DFT results

V₆MoFe [P4/mmm]; DFT (PBEsol); electronic DOS in a window of about ±0.4 eV centered on the Fermi energy 1.034 states/eV per atom
BaSrMg₄ [F4̄3m], neutral Hᵢ, simulation box of 24 atoms; SCAN+rVV10; electronic DOS in a window of about ±0.4 eV centered on the Fermi energy 0.729 states/eV per atom
PdCu₄ [C2/m], neutral Va_Pd, simulation box of 30 atoms; rev-vdW-DF2; electronic DOS in a window of about ±0.4 eV centered on the Fermi energy 0.313 states/eV per atom
Sc₃PTe [P1̄], neutral Oᵢ, simulation box of 30 atoms; HISS; electronic DOS in a window of about ±0.4 eV centered on the Fermi energy 0.507 states/eV per atom